[GGA-PBEsol] IrMgNiZr [#216]: volume per atom = 15.5 Å³/atom